First-principles data

tetragonal HfZrTi2N4 (space group P4mm) was studied in DFT-PBE (remark: doubtful: it includes the strain energy of another functional's geometry), where its enthalpy of formation equals -1.71 eV per atom.
Within DFT-PBEsol, trigonal HgMg2S3 (space group P3m1) is found to have a Debye temperature from elastic constants of 238.9 K.
Within DFT (LDA), w-AlN (+2% (0001) biaxial strain) is found to have an electron band mass of 0.31 m₀.
cubic Mo3Cu (space group Pm-3m) was studied in DFT (r2SCAN), where its D(E) averaged from about 0.2 eV below to about 0.2 eV above E_F equals 0.518 states/eV per atom and its average Fermi velocity equals 6.883 10⁵ m/s.